r2SCAN ΔSCF on r2SCAN+rVV10 geometries gives a surface Co atom (bonded to H and 9 Co, and to C of the adsorbate; 0.1 Å above the adsorbate-free surface's top heavy atom) beside reacted RuCp2 (split into C10H9Ru (on Co) and H (on Co)) on uncovered (0001) face of cobalt (adsorption density 1.19 nm⁻²) (remark: its lab check passed, but had no case like this; its calibration, in a metal, may not carry over; other products may be lower; about the mean of a spin-split line) a Co 2p3/2 core-electron binding energy (CEBE) from E_F on a scale anchored to one measured line of 778.30 eV.

r2SCAN ΔSCF on r2SCAN+rVV10 geometries predicts that a surface Co atom (bonded to 7 Si, and to Zr of the adsorbate; 0.6 Å below the adsorbate-free surface's top heavy atom; one of 3 alike) beside intact adsorbed Zr(NMe2)4 on uncovered (111) face of CoSi2 with a terminal silicon–cobalt–silicon trilayer (adsorption density 0.91 nm⁻²) (remark: its lab check passed, but had no case like this; its calibration, in a metal, may not carry over) has a Co 2p3/2 core-electron binding energy (CEBE) from E_F on a scale anchored to one measured line of 778.38 eV.